DFT results

Si3≡C• adatom over a second-layer C near the polar-face SiO2/4H-SiC interface, 0.5 Å into the amorphous SiO2 from interface 1, the Si face, (0001), of 4H-SiC against SiO2, total charge 0, reaction: C• + HF → C-F + H / RPBE (remark: one path at one site in one model; a route with other bond changes is lower; the released atom ends up bonded, not free; an end point may not be fully relaxed; more than one step, with one saddle converged; the path dips below its start; not checked against measurements) / forward barrier height: 1.64 eV
•Si≡Si3 defect near the SiO2/Si(001) interface in model 3, 0.8 Å into the Si from interface 2, total charge 0, reaction: Si• + HCl → Si-Cl + H / RPBE (remark: one path at one site in one model; the start was held apart, and is no minimum; the released atom ends up bonded, not free; may include a change elsewhere in the stack; not checked against measurements) / forward barrier height: 0.59 eV / E_FS − E_IS: -0.44 eV
Ge dangling bond back-bonded to three Ge atoms near the SiO2/Ge(001) interface, 1.1 Å into the Ge from interface 2, total charge 0, reaction: Ge• + HF → Ge-F + H / HSE (remark: one path at one site in one model; a route with other bond changes is lower; not checked against measurements) / forward barrier height: 2.36 eV / E_a,rev: 0.48 eV
undercoordinated As with one dangling bond, two bonds to Ga and one to Al near the interface of Al2O3-capped, As-terminated GaAs(001), 1.0 Å into the GaAs from interface 2, the lower As-terminated (001) face of GaAs against Al2O3, total charge 0, reaction: As-H + H′2 → As-H′ + HH′ / HSE (remark: one path at one site in one model; more than one step, with one saddle converged; not checked against measurements) / forward barrier height: 1.51 eV / E_a,rev: 1.70 eV
dangling bond on a germanium atom with two Ge and one O nearest neighbors, in the vicinity of the HfO2/Ge(001) interface, 0.4 Å into the Ge from interface 2, the lower (001) face of Ge against HfO2, total charge 0, reaction: Ge-H → H in one of that atom's back bonds / RPBE (remark: one path at one site in one model; not checked against measurements) / forward barrier height: 1.23 eV / E_a,rev: 0.53 eV / E_FS − E_IS: 0.70 eV
dangling bond on a silicon atom with two Si and one O nearest neighbors, in the vicinity of the HfO2/Si(001) interface, 0.6 Å into the Si from interface 2, the lower (001) face of Si against HfO2, total charge 0, reaction: among the atoms of Si-F + H2O, a step that breaks Si-F, Hf-O, O-Hf, Hf-O and O-H and forms Si-O, O-Hf, O-H, Hf-F and Hf-O / HISS (remark: one path at one site in one model; a more direct path may be much lower; an end point may not be fully relaxed; more than one step, with one saddle converged; not checked against measurements) / forward barrier height: 1.94 eV
Si dangling bond with two N and one O back bonds near the Si(001)/Si4O5N2 interface, 1.9 Å into the amorphous Si4O5N2 from interface 1, total charge 0, reaction: Si• + H2S → Si-SH + H / RPBE (remark: one path at one site in one model; no saddle lies above both ends; not checked against measurements) / forward barrier height: 0.74 eV / E_a,rev: 0.00 eV
near-interface oxygen vacancy in a-HfO2/a-SiO2, structural model 2, 1.8 Å into the amorphous HfO2 from interface 1, total charge 0, reaction: among the atoms of the O vacancy + H2, a step that breaks Hf-O, Hf-O, Hf-H, Hf-H, Hf-O and Hf-O and forms Hf-H, Hf-H, Hf-O and Hf-H / HISS (remark: one path at one site in one model; a more direct path may be much lower; not checked against measurements) / forward barrier height: 0.58 eV / E_a,rev: 1.38 eV
a regular Ge-Ge bond near the interface of GeO2 on Ge(001), 1.1 Å into the Ge from interface 1, total charge 0, reaction: Ge-Ge + HCl → Ge-Cl + H-Ge / HSE (remark: one path at one site in one model; may include a change elsewhere in the stack; not checked against measurements) / forward barrier height: 1.96 eV / E_a,rev: 0.62 eV / E_FS − E_IS: 1.34 eV
Ge dangling bond backed by two Si and one Ge near the interface of SiO2 on relaxed Si0.5Ge0.5(001), 1.4 Å into the Si0.5Ge0.5 from interface 1, total charge 0, reaction: Ge-Cl + H2O → Ge-OH + HCl / r²SCAN (remark: one path at one site in one model; an end point may not be fully relaxed; more than one step, with one saddle converged; not checked against measurements) / forward barrier height: 0.85 eV
a Si dangling bond (backed by three Si) near the interface of Al2O3 on Si(001), 0.5 Å into the Si from interface 2, the lower (001) face of Si against Al2O3, total charge 0, reaction: Si-H → bare Si + H on a nearby anion / HISS (remark: one path at one site in one model; the same calculation in HSE06 missed its lab check) / forward barrier height: 2.17 eV / E_a,rev: 0.93 eV / E_FS − E_IS: 1.24 eV
a regular In-O bond near the interface of Al2O3 on In-terminated InP(001), 0.5 Å into the amorphous Al2O3 from interface 1, the upper cation-terminated (001) face of InP against Al2O3, total charge 0, reaction: In-O + H2 → In-H + H-O / HSE (remark: one path at one site in one model; the bonds that change differ from those named; may include a change elsewhere in the stack; not checked against measurements) / forward barrier height: 0.29 eV
near-interface Ga dangling bond with three N back-bonds at SiO2 on both polar faces of Al0.25Ga0.75N, 0.6 Å into the Al0.25Ga0.75N from interface 1, the metal face, (0001), of Al0.25Ga0.75N against SiO2, total charge 0, reaction: Ga-H → bare Ga + H on a nearby anion / HISS (remark: one path at one site in one model; not checked against measurements) / forward barrier height: 2.07 eV
Si dangling bond backed by two Si and one Ge near the interface of the HfO2/SiO2 stack on Si0.5Ge0.5(001) strained to Si, 0.6 Å into the Si0.5Ge0.5 from interface 4, the lower (001) face of Si0.5Ge0.5 against SiO2, total charge +1, reaction: Si-H + H on an anion → bare Si + H2 / r²SCAN (remark: one path at one site in one model; the reactants have a lower arrangement; the same calculation in HSE06 missed its lab check) / forward barrier height: 1.09 eV
Si dangling bond (backed by three N) near the SiO2/Si3N4 interface, 6.8 Å into the amorphous Si3N4 from interface 1, total charge 0, reaction: Si-H → bare Si + H on a nearby anion / HSE (remark: one path at one site in one model; not checked against measurements) / forward barrier height: 2.58 eV / E_a,rev: 0.68 eV / E_FS − E_IS: 1.90 eV
O vacancy near an interface of the HfO2/SiO2/Si(110) stack, 0.5 Å into the amorphous SiO2 from interface 1, the upper (110) face of Si against SiO2, total charge +1, reaction: among the atoms of Si-H-Si, a step that breaks Si-H and forms Si-Si and O-H / r²SCAN (remark: one path at one site in one model; a more direct path may be much lower; more than one step, with one saddle converged; not checked against measurements) / forward barrier height: 1.55 eV
a Ge dangling bond (backed by two Ge and one Si) near the interface of SiO2 on relaxed Si0.25Ge0.75(001), 0.5 Å into the Si0.25Ge0.75 from interface 2, total charge 0, reaction: Ge-H + HF → Ge-F + H2 / HISS (remark: one path at one site in one model; not checked against measurements) / forward barrier height: 1.84 eV
O vacancy near the interface of a-SiO2 on ML MoS2, 8.0 Å into the amorphous SiO2 from interface 1, total charge 0, reaction: Si-Si + a free H atom → Si• + H-Si, or a bridge of H / r2SCAN+rVV10 (remark: one path at one site in one model; may include a change elsewhere in the stack; the start is hardly a minimum; not checked against measurements) / forward barrier height: 0.01 eV / E_FS − E_IS: -1.61 eV
S vacancy near the interface of a-Al2O3 on ML MoS2, 1.5 Å into the monolayer MoS2 from interface 1, total charge +2, reaction: H in the S vacancy + H on a nearby anion → the vacancy + H2 / HISS (remark: one path at one site in one model; a lower spin state wasn't relaxed; not checked against measurements) / forward barrier height: 0.69 eV
a regular Al-O bond near the interface of Al2SiO5 on GaN(0001), 1.4 Å into the amorphous Al2SiO5 from interface 1, the Ga face, (0001), of GaN against Al2SiO5, total charge 0, reaction: among the atoms of Al-O + HF, a step that breaks O-H, O-Al, O-Al, Al-F, Al-O and Al-F and forms O-H, Al-O, Al-F and Al-O / HISS (remark: one path at one site in one model; a more direct path may be much lower; an end point may not be fully relaxed; more than one step, with one saddle converged; not checked against measurements) / forward barrier height: 1.24 eV
O vacancy in the near-interface region of SiO2 on strained Si0.75Ge0.25(001) (matched to Si), 0.1 Å into the amorphous SiO2 from interface 1, total charge +1, reaction: Si-H-Si → Si-Si + H on a nearby anion / r²SCAN (remark: one path at one site in one model; more than one step, with one saddle converged; not checked against measurements) / forward barrier height: 1.87 eV / E_a,rev: 1.04 eV
N-Si2Ga dangling bond near the polar Al0.25Ga0.75N/Si3N4 interfaces, 1.5 Å into the amorphous Si3N4 from interface 1, the metal face, (0001), of Al0.25Ga0.75N against Si3N4, total charge 0, reaction: N-H → bare N + H on a nearby anion / HSE (remark: one path at one site in one model; not checked against measurements) / forward barrier height: 0.39 eV / E_a,rev: 0.27 eV / E_FS − E_IS: 0.11 eV
non-defect Si-O bond near the interface of a-SiO2 covered by a-La2O3, 2.7 Å into the amorphous SiO2 from interface 1, total charge 0, reaction: among the atoms of Si-O + HF, a step that breaks La-F, La-O, La-O, La-O, La-F, O-Si and O-H and forms La-O, La-O, La-O, La-O, La-H, O-H and Si-F / r²SCAN (remark: one path at one site in one model; a more direct path may be much lower; may include a change elsewhere in the stack; the top is that of the reactants' approach, before the bond breaks; not checked against measurements) / forward barrier height: 0.99 eV / E_a,rev: 0.45 eV
vacant O site near the boundary between non-crystalline Hf0.5Zr0.5O2 and non-crystalline SiO2, 5.6 Å into the amorphous Hf0.5Zr0.5O2 from interface 1, total charge +1, reaction: H in the O vacancy → the vacancy + H on a nearby anion / r²SCAN (remark: one path at one site in one model; an end point may not be fully relaxed; may include a change elsewhere in the stack; a lower spin state wasn't relaxed; not checked against measurements) / forward barrier height: 2.52 eV / E_a,rev: 0.41 eV / E_FS − E_IS: 2.10 eV